orthorhombic YScInN3 [Imm2, no. 44], (001) in-plane biaxial strain of -0.8% by PBEsol => calculated band gap 1.09 eV
orthorhombic ordered Ge0.0625Si0.9375 [Amm2, no. 38] by PBE0@PBE => calculated band gap 1.69 eV
tetragonal Pb2InPO6 [P4/mmm, no. 123] by PBE => calculated band gap 0.37 eV
trigonal hafnium silicate [P-3m1, no. 164], at the lattice parameters of TiSiO4 by r2SCAN => calculated band gap 4.37 eV [observed: unstrained HfSiO4 (amorphous): band gap 6.0 eV]